DFT results

We ran r2SCAN on ScOsSi (Pnma) and found that its volume is 16.1 Å³/atom.

When La2Si2Te (P-6m2, #187) is calculated with r2SCAN, the volume is 26.7 Å³/atom.

When KMn2P2 (P-3m1) is calculated with r2SCAN, the volume is 21.7 Å³/atom.

We ran r2SCAN on ZrNbAs (Pnma) and found that its volume is 18.3 Å³/atom.

We ran r2SCAN on NaRh2Zn3 (P6/mmm, #191) and found that its volume is 16.4 Å³/atom.

We ran r2SCAN on Hg3F7 (C2/m) and found that its volume is 14.9 Å³/atom.

When Li2ThF6 (I4/m, #87) is calculated with HSE06, the volume is 14.9 Å³/atom.

When Li2CoO3 (C2/m, #12) is calculated with r2SCAN, the volume is 7.9 Å³/atom.